Simulation summary

A surface Ti atom (bonded to 5 N, and to O of the adsorbate; 0.2 Å above the adsorbate-free surface's top heavy atom) beside the adsorbed product of the step MoO2Cl2 → MoO2Cl* + Cl* on pristine TiN (100) facet (adsorbed at a surface density of 0.86 × 10¹⁴ per cm²) was studied in r2SCAN ΔSCF on r2SCAN+rVV10 geometries (remark: its lab check passed, but had no case like this; the product may have lower forms), where its core-level Ti 2p3/2 binding-energy shift (relative to the substrate's own line) equals 0.64 eV, its initial-state part of the Ti 2p3/2 shift (relative to the substrate's own line) equals 0.51 eV and its final-state (screening) part of the Ti 2p3/2 shift (relative to the substrate's own line) equals 0.13 eV.

A surface Ti atom (bonded to 8 Si, and to O of the adsorbate; level with the adsorbate-free surface's top heavy atom) beside intact adsorbed iPrOH on bare C54-TiSi2(001) (coverage 0.64 per nm²) was studied in r2SCAN ΔSCF on r2SCAN+rVV10 geometries (remark: its lab check passed, but had no case like this; the thin slab distorts; the surface is metastable, as it has a lower form), where its core-level Ti 2p3/2 binding-energy shift (relative to the substrate's own line) equals 0.72 eV, its initial-state part of the Ti 2p3/2 shift (relative to the substrate's own line) equals 1.07 eV and its final-state (screening) part of the Ti 2p3/2 shift (relative to the substrate's own line) equals -0.35 eV.

Within PBEsol ΔSCF on r2SCAN+rVV10 geometries, a Ti atom (in Cl3Ti; bonded to 3 Cl, and to 2 O of the surface) of the adsorbed product of the step O-H* + TiCl4 → O-TiCl3* + HCl on amorphous InGaZnO₄ with 6.9 OH groups/nm² (adsorbed at a surface density of 0.86 × 10¹⁴ per cm²) (remark: not checked against measurements; one small patch, and a learned potential made the glass; the surface is metastable, as it has a lower form; the product may have lower forms; less sure, as electrons probably drifted into a level that the hole pulls down; less sure for a transition metal in a compound) is found to have a core-level Ti 2p3/2 binding-energy shift (relative to Ti bonded to 4 Cl in gaseous TiCl4) of -2.33 eV.

A Ti atom (bonded to 4 Cl, and to Co and 2 Si of the surface) of intact adsorbed TiCl4 on pristine CoSi₂(111) terminated by a complete Si–Co–Si triple layer (adsorbed at a surface density of 0.91 × 10¹⁴ per cm²) was studied in PBEsol ΔSCF on r2SCAN+rVV10 geometries (remark: not checked against measurements; at best metastable, as a reacted form is lower; less sure for a transition metal in a compound), where its core-level Ti 2p3/2 binding-energy shift (relative to Ti bonded to 4 Cl in gaseous TiCl4, after adding the adsorbate-free surface's work function) equals -4.18 eV.

A Ti atom (bonded to 3 O and 5 C) of gaseous (cyclopentadienyl)trimethoxotitanium (TiCp(OMe)3) (gas phase, single molecule) was studied in HSE06 ΔSCF on r2SCAN+rVV10 geometries (remark: less sure for a transition metal in a compound), where its core-level Ti 2p3/2 binding-energy shift (relative to Ti bonded to 4 Cl in gaseous TiCl4) equals -2.78 eV.

Within RPBE ΔSCF on r2SCAN+rVV10 geometries, a Ti atom (bonded to 4 Br, and to Ru of the surface) of intact adsorbed TiBr4 on bare RuAl(110) (coverage 1.00 per nm²) (remark: not checked against measurements; partly dissociated, with a bond stretched by over 18%; at best metastable, as a reacted form is lower; less sure for a transition metal in a compound) is found to have a core-level Ti 2p3/2 binding-energy shift (relative to Ti bonded to 4 Br in gaseous TiBr4, after adding the adsorbate-free surface's work function) of -4.58 eV.

Within PBEsol ΔSCF on r2SCAN+rVV10 geometries, a surface Ti atom (bonded to 5 O, and to Cl of the adsorbate; 0.5 Å below the adsorbate-free surface's top heavy atom; one of 3 alike) beside the adsorbed product of the step HfCl3* → HfCl2* + Cl* (earlier: HfCl4 dissociates at its bond to Cl) on bare anatase-phase TiO₂ (101) substrate (adsorbed at a surface density of 0.86 × 10¹⁴ per cm²) (remark: its lab check passed, but had no case like this; the product may have lower forms; less sure for a transition metal in a compound) is found to have a core-level Ti 2p3/2 binding-energy shift (relative to the substrate's own line) of -0.24 eV.

Within RPBE ΔSCF on r2SCAN+rVV10 geometries, a Ti atom (in C6H18N3Ti; bonded to 3 N, and to 3 Ru of the surface) of the adsorbed product of the step Ti(NMe2)4 → Ti(NMe2)3* + NMe2* on bare (0001)-oriented ruthenium surface (adsorbed at a surface density of 0.99 × 10¹⁴ per cm²) (remark: not checked against measurements; the product may have lower forms; less sure for a transition metal in a compound) is found to have a core-level Ti 2p3/2 binding-energy shift (relative to Ti bonded to 4 N in gaseous Ti(NMe2)4, after adding the adsorbate-free surface's work function) of -0.99 eV.